First-principles data

Q: What does PBEsol+D3(BJ) give for diamond-cubic Ge?
A: The Voigt–Reuss–Hill shear modulus is 50.10 GPa, the Young's modulus (Voigt–Reuss–Hill average) is 122.0 GPa, the elastic stiffness constant C11 is 120.4 GPa, the elastic stiffness constant C12 is 47.70 GPa and the elastic stiffness constant C44 is 62.12 GPa.
Experiment gives it a shear modulus of 54.5 GPa (isotropic aggregate from single-crystal data), a Young's modulus of 133 GPa (polycrystal, 298 K), a C11 of 129.2 GPa (single crystal, 273 K, high purity), a C12 of 48.3 GPa (single crystal, 298 K, adiabatic) and a C44 of 66.66 GPa (single crystal, 298 K).